amorphous HfO2 with 6.7 OH per nm², reaction O-H* + SiMe2(nOct)(NMe2) → O-SiMe2(nOct)* + HNMe2 (SiMe2(nOct)(NMe2) = (dimethylamino)dimethyl(octyl)silane), 2.39 nm² cell, gas at 10 Pa / transition-state theory on ωB97M-V//r²SCAN+rVV10 (remark: r2SCAN+rVV10 missed its lab check on sticking probabilities; a lower path may exist; includes a rearrangement of the surface; one patch of a glass that a learned potential made) / log10 of the net rate per site in s⁻¹, ignoring competing reactions (150 °C) -9.2 / log10 of the net rate per site in s⁻¹, ignoring competing reactions (250 °C) -5.5 / log10 of the net rate per site in s⁻¹, ignoring competing reactions (350 °C) -4.5 / log10 of the net rate per site in s⁻¹, ignoring competing reactions (450 °C) -4.7
amorphous SiO2 surface with an OH density of 4.1 nm⁻², reaction O-H* + Ru(EtCp)2 → O-Ru(EtCp)* + EtCpH (Ru(EtCp)2 = bis(ethylcyclopentadienyl)ruthenium) at a full inhibitor layer of (tert-butyl)(dimethylamino)dimethylsilane (bound by SiMe2(tBu)(NMe2) + H* → SiC6H15* + C2H7N; 2.1 per nm²), less one molecule per cell,, 1.45 nm² supercell, gas pressure 10 Pa / transition-state theory on HSE06-D3(BJ)//r²SCAN+rVV10 (remark: not checked against measurements; a higher saddle may lie on the way; an unconfirmed saddle; one patch of a glass that a learned potential made; the slab has a lower form; with estimated vibrations) / log10 of the net rate per site in s⁻¹, ignoring competing reactions (150 °C) -25.6 / log10 of the net rate per site in s⁻¹, ignoring competing reactions (250 °C) -21.3 / log10 of the net rate per site in s⁻¹, ignoring competing reactions (350 °C) -18.4
(2×1)-reconstructed Si(100) with each dimer capped by one NH2 and one H (NH2 groups all on the same side of the row), reaction [C4H9S]* + Hf(NMe2)4 → NMe2* + [C4H9S]Hf(NMe2)3 (Hf(NMe2)4 = tetrakis(dimethylamido)hafnium) at a full inhibitor layer of butanethiol (bound by BuSH + NH2* → C4H9S* + NH3; 3.4 per nm²), less one molecule per cell,, 1.18 nm² supercell, gas pressure 10 Pa / transition-state theory on rev-vdW-DF2//r²SCAN+rVV10 (remark: not checked against measurements; from a constrained structure, not a true saddle; the separated products may be too high; with estimated vibrations) / log10 of the net rate per site in s⁻¹, ignoring competing reactions (150 °C) -11.1 / log10 of the net rate per site in s⁻¹, ignoring competing reactions (250 °C) -10.2 / log10 of the net rate per site in s⁻¹, ignoring competing reactions (350 °C) -9.7
(2×1)-O/Mo(110) with 1/2 ML of O at 3-fold sites, reaction MoCl5 → MoCl4* + Cl* at a full inhibitor layer of (dimethylamino)trimethylsilane (bound by SiMe3(NMe2) → SiC3H9* + C2H6N*; 1.1 per nm²), less one molecule per cell,, 1.82 nm² supercell, gas pressure 10 Pa / transition-state theory on r²SCAN+rVV10 (remark: not checked against measurements; an upper limit; other bonds change too; with estimated vibrations) / log10 of the net rate per site in s⁻¹, ignoring competing reactions (250 °C) 4.1 / log10 of the net rate per site in s⁻¹, ignoring competing reactions (400 °C) 4.1 / log10 of the net rate per site in s⁻¹, ignoring competing reactions (550 °C) 4.0
amorphous MoO3 with 4.1 OH per nm² (a model of molybdenum's native oxide), carrying the product of Mo(cht)(CO)3 → Mo(cht)(CO)2* + CO, reaction Mo(cht)(CO)2* + H2 → MoH(cht)(CO)2* + H* (with that H on an atom that held the fragment), 1.46 nm² supercell, gas pressure 10 Pa / transition-state theory on r²SCAN+rVV10 (remark: not checked against measurements; a higher saddle may lie on the way; a lower path may exist; a spin crossing wasn't calculated; one patch of a glass that a learned potential made; the adsorbed and transition states count from slightly different forms of the surface; the precursor's own reaction is doubtful; the product can fall back, so it assumes a further step that takes 1 s; the reference surface relaxed to a lower form; the surface rearranged as it relaxed; with estimated vibrations) / log10 of the net rate per site in s⁻¹, ignoring competing reactions (150 °C) -16.0 / log10 of the net rate per site in s⁻¹, ignoring competing reactions (250 °C) -12.2 / log10 of the net rate per site in s⁻¹, ignoring competing reactions (350 °C) -9.8 / log10 of the net rate per site in s⁻¹, ignoring competing reactions (450 °C) -9.4
clean (110) surface of tungsten, reaction Ta(NtBu)(NMe2)3 → Ta(NtBu)(NMe2)2* + NMe2* (Ta(NtBu)(NMe2)3 = (tert-butylimido)tris(dimethylamido)tantalum) at a full inhibitor layer of butanethiol (bound by BuSH → C4H9S* + ½ H2; 6.1 per nm²), less one molecule per cell,, 1.48 nm² supercell, gas pressure 10 Pa / transition-state theory on r²SCAN+rVV10 (remark: not checked against measurements; from a constrained structure, not a true saddle; the final products' energy is unknown; the reference layer relaxed to a lower form; with estimated vibrations) / log10 of the net rate per site in s⁻¹, ignoring competing reactions (150 °C) -71.6 / log10 of the net rate per site in s⁻¹, ignoring competing reactions (250 °C) -59.2 / log10 of the net rate per site in s⁻¹, ignoring competing reactions (350 °C) -50.8
bare TiN(100), reaction RuO4 → RuO3* + O* at a full inhibitor layer of 1-hexyne (bound by BuCCH → C6H9* + ½ H2; 5.6 per nm²), less one molecule per cell,, 1.78 nm² cell, gas at 10 Pa / transition-state theory on r²SCAN+rVV10 (remark: not checked against measurements; a surface atom is drawn up, over an unknown barrier; from a constrained structure, not a true saddle; its electronic state is in doubt; other bonds change too; the adsorbed precursor is ionized, so this holds only at about one per cell; the inhibitors move aside, over an unknown barrier; the top may be a constrained point on the way into the layer; the top of the way in, as none of the reaction's own was located; with estimated vibrations) / log10 of the net rate per site in s⁻¹, ignoring competing reactions (150 °C) 4.3 / log10 of the net rate per site in s⁻¹, ignoring competing reactions (250 °C) 4.3 / log10 of the net rate per site in s⁻¹, ignoring competing reactions (350 °C) 4.2
bare cubic TaN(100), distorted, reaction HfCl4 → HfCl3* + Cl* at a full inhibitor layer of (dimethylamino)trimethylsilane (bound by SiMe3(NMe2) → SiC5H14N* + ½ H2; 1.9 per nm²), less one molecule per cell,, 1.54 nm² cell, gas at 10 Pa / transition-state theory on optB88-vdW//r²SCAN+rVV10 (remark: not checked against measurements; its electronic state is in doubt; the ideal slab's distortion is peculiar to this cell; the product can fall back, so it assumes a further step that takes 1 s; with estimated vibrations) / log10 of the net rate per site in s⁻¹, ignoring competing reactions (150 °C) 0.3 / log10 of the net rate per site in s⁻¹, ignoring competing reactions (250 °C) 0.2 / log10 of the net rate per site in s⁻¹, ignoring competing reactions (350 °C) 0.2
β-Si3N4(0001) with 6.0 OH and 6.0 NH per nm², carrying the product of O-H* + Ru(EtCp)(NC4H4) → O-Ru(EtCp)* + pyrrole, reaction Ru(EtCp)* + H2 → RuH(EtCp)* + H* (with that H on an atom that held the fragment), 1.50 nm² supercell, gas pressure 10 Pa / transition-state theory on rev-vdW-DF2//r²SCAN+rVV10 (remark: not checked against measurements; the product can fall back, so it assumes a further step that takes 1 s; the slab has a lower form) / log10 of the net rate per site in s⁻¹, ignoring competing reactions (150 °C) -11.9 / log10 of the net rate per site in s⁻¹, ignoring competing reactions (250 °C) -11.8 / log10 of the net rate per site in s⁻¹, ignoring competing reactions (350 °C) -11.7 / log10 of the net rate per site in s⁻¹, ignoring competing reactions (450 °C) -11.6
hydroxylated monoclinic ZrO2 (-111) surface with a bridging OH density of 4.5 nm⁻², reaction O-H* + HfCp2Cl2 → O-Hf(C5H5)Cl2* + CpH (HfCp2Cl2 = dichlorobis(cyclopentadienyl)hafnium), 1.33 nm² supercell, gas pressure 10 Pa / transition-state theory on ωB97M-V//r²SCAN+rVV10 (remark: r2SCAN+rVV10 missed its lab check on sticking probabilities; a higher saddle may lie on the way; a lower path may exist; includes a rearrangement of the surface; other bonds change too) / log10 of the net rate per site in s⁻¹, ignoring competing reactions (150 °C) -1.4 / log10 of the net rate per site in s⁻¹, ignoring competing reactions (250 °C) 1.5 / log10 of the net rate per site in s⁻¹, ignoring competing reactions (350 °C) 2.6 / log10 of the net rate per site in s⁻¹, ignoring competing reactions (450 °C) 2.3
H-capped germanium (100)-(2×1) surface, one H on each atom of the dimers, reaction PH2(tBu) → PH(tBu)* + H* (PH2(tBu) = (tert-butyl)phosphine), 1.28 nm² supercell, gas pressure 10 Pa / transition-state theory on ωB97M-V//r²SCAN+rVV10 (remark: r2SCAN+rVV10 missed its lab check on sticking probabilities; the product can fall back, so it assumes a further step that takes 1 s) / log10 of the net rate per site in s⁻¹, ignoring competing reactions (150 °C) -12.2 / log10 of the net rate per site in s⁻¹, ignoring competing reactions (250 °C) -10.0 / log10 of the net rate per site in s⁻¹, ignoring competing reactions (350 °C) -10.1 / log10 of the net rate per site in s⁻¹, ignoring competing reactions (450 °C) -10.5
amorphous Al2O3 surface with an OH density of 7.2 nm⁻², reaction [C6H5O3P]H* + MoCl5 → [C6H5O3P]MoCl4* + HCl at a full inhibitor layer of phenylphosphonic acid (bound by PhPO3H2 + OH* → PC6H6O3* + H2O; 3.6 per nm²), less one molecule per cell,, 1.11 nm² supercell, gas pressure 10 Pa / transition-state theory on optB88-vdW//r²SCAN+rVV10 (remark: not checked against measurements; an unconfirmed saddle; one patch of a glass that a learned potential made; the reference layer relaxed to a lower form; the slab has a lower form; with estimated vibrations) / log10 of the net rate per site in s⁻¹, ignoring competing reactions (250 °C) -9.1 / log10 of the net rate per site in s⁻¹, ignoring competing reactions (400 °C) -7.6 / log10 of the net rate per site in s⁻¹, ignoring competing reactions (550 °C) -6.6
clean (111) surface of copper, reaction MoO2Cl2 → MoO2Cl* + Cl* at a full inhibitor layer of acetic acid (bound by AcOH → C2H3O2* + ½ H2; 6.7 per nm²), less one molecule per cell,, 1.48 nm² supercell, gas pressure 10 Pa / transition-state theory on rev-vdW-DF2//r²SCAN+rVV10 (remark: not checked against measurements; a small barrier may precede the bound state; from a constrained structure, not a true saddle; the inhibitors move aside, over an unknown barrier; the product can fall back, so it assumes a further step that takes 1 s; the top is only an upper limit; the top may be a constrained point on the way into the layer; with estimated vibrations) / log10 of the net rate per site in s⁻¹, ignoring competing reactions (250 °C) -6.1 / log10 of the net rate per site in s⁻¹, ignoring competing reactions (400 °C) -7.6 / log10 of the net rate per site in s⁻¹, ignoring competing reactions (550 °C) -8.5
bare Ru(0001), reaction [C8H19O3P]* + Ru(tmm)(CO)3 → [C8H19O3P]Ru(tmm)(CO)2* + CO (Ru(tmm)(CO)3 = tricarbonyl(trimethylenemethane)ruthenium) at a full inhibitor layer of octylphosphonic acid (bound by OctPO3H2 → PC8H18O3* + ½ H2; 5.7 per nm²), 1.57 nm² cell, gas at 10 Pa / transition-state theory on optB88-vdW//r²SCAN+rVV10 (remark: not checked against measurements; a structure isn't fully relaxed; an inhibitor lifts off the surface, over an unknown barrier; from a constrained structure, not a true saddle; the final products' energy is unknown; with estimated vibrations) / log10 of the net rate per site in s⁻¹, ignoring competing reactions (150 °C) -43.3 / log10 of the net rate per site in s⁻¹, ignoring competing reactions (250 °C) -35.3 / log10 of the net rate per site in s⁻¹, ignoring competing reactions (350 °C) -29.8
(0001)-oriented hexagonal La2O3 with a hydroxyl-terminated surface carrying 10.0 OH sites per nm², reaction Ru(tmm)(CO)3 → RuC7H6O3* (in which the surface's O-H bond parts; Ru(tmm)(CO)3 = tricarbonyl(trimethylenemethane)ruthenium) at a full inhibitor layer of aniline (bound by aniline + OH* → C6H6N* + H2O; 3.3 per nm²), less one molecule per cell,, 1.20 nm² supercell, gas pressure 10 Pa / transition-state theory on r²SCAN+rVV10 (remark: not checked against measurements; other bonds change too; the product can fall back, so it assumes a further step that takes 1 s; the slab has a lower form; the surface has many forms, and lower ones may exist; with estimated vibrations) / log10 of the net rate per site in s⁻¹, ignoring competing reactions (150 °C) -7.6 / log10 of the net rate per site in s⁻¹, ignoring competing reactions (250 °C) -9.1 / log10 of the net rate per site in s⁻¹, ignoring competing reactions (350 °C) -10.0
bare Co(0001), reaction Ru(EtCp)2 → C14H17Ru* + H* (by C-H scission; Ru(EtCp)2 = bis(ethylcyclopentadienyl)ruthenium) at a full inhibitor layer of butylphosphonic acid (bound by BuPO3H2 → PC4H10O3* + ½ H2; 5.4 per nm²), less one molecule per cell,, 1.47 nm² cell, gas at 10 Pa / transition-state theory on optB88-vdW//r²SCAN+rVV10 (remark: not checked against measurements; assumes that the H is carried off; with estimated vibrations) / log10 of the net rate per site in s⁻¹, ignoring competing reactions (150 °C) -17.2 / log10 of the net rate per site in s⁻¹, ignoring competing reactions (250 °C) -14.2 / log10 of the net rate per site in s⁻¹, ignoring competing reactions (350 °C) -12.1